With PBEsol, we obtain for Mo2NbTi in Imm2, no. 44 a density of states within about 0.2 eV of the Fermi level of 0.843 states/eV per atom and a mean Fermi velocity of 4.384 10⁵ m/s.
Calculations on a sheet of 4Hc-TaSe2 (4 monolayers) with rev-vdW-DF2 yield a density of states within about 0.2 eV of the Fermi level of 0.777 states/eV per atom.
Calculations on a (110) film of AgNi (ca. 8 Å thick, outermost silver exchanged for copper) with vdW-DF2 yield a density of states within about 0.2 eV of the Fermi level of 1.488 states/eV per atom, a spin polarisation near the Fermi level of -74.54 % and a largest spin moment on one atom of 0.533 μB.
Calculations on WVCN (11-20) in R3m, no. 160 (9.1 Å slab) with PBE yield a density of states within about 0.2 eV of the Fermi level of 0.614 states/eV per atom.
With PBE, we obtain for Al2PAs in R-3m a density of states within about 0.2 eV of the Fermi level of 0.327 states/eV per atom, a mean Fermi velocity of 7.067 10⁵ m/s, a shear modulus (Hill average) of 47.30 GPa, a Young's modulus (Hill average) of 121.0 GPa, an elastic constant C11 of 152.7 GPa and an elastic constant C12 of 59.28 GPa.
Calculations on Cu2SrSb2 (100) in P4/nmm, no. 129 (9.0 Å slab) with r²SCAN yield a density of states within about 0.2 eV of the Fermi level of 0.419 states/eV per atom.
With PBE, we obtain for WRuN2 (11-20) in P3m1, no. 156 (7.1 Å slab) a density of states within about 0.2 eV of the Fermi level of 0.562 states/eV per atom.
Calculations on B2 CoHf (110) (6.7 Å slab) with PW91 yield a density of states within about 0.2 eV of the Fermi level of 0.707 states/eV per atom and a largest spin moment on one atom of 0.006 μB.